Computed values

PBE gives Ge7Si3 (R3m) (+1.5% uniaxial strain along [0001]) a lattice constant a of 4.003 Å, a lattice constant c of 49.82 Å, a density of 4.269 g/cm³, a mean distance to the nearest neighbour of 2.447 Å, a shortest distance from Ge to its first shell of neighbours of 2.451 Å and a longest distance from Ge to its first shell of neighbours of 2.521 Å.